{"compound": "intermetallic UPtGa", "space_group": "P-62m, hexagonal", "system": "neutral uranium vacancy, at the U-rich extreme", "method": "r2SCAN", "E_form [eV]": 2.61}
{"compound": "RbLaO₂ (rubidium lanthanum oxide)", "space_group": "R-3m, rhombohedral", "system": "neutral oxygen vacancy, at the O-rich extreme", "method": "r2SCAN", "E_form [eV]": 6.76}
{"compound": "MnIrO₄ (manganese iridium oxide)", "space_group": "Cmmm, orthorhombic", "system": "neutral oxygen vacancy, at the O-rich extreme", "method": "r2SCAN", "E_form [eV]": 3.29}
{"compound": "BaMo(PO4)2", "space_group": "P-1", "system": "neutral Mo vacancy, Mo-rich", "method": "r²SCAN+U", "E_form [eV]": 9.19}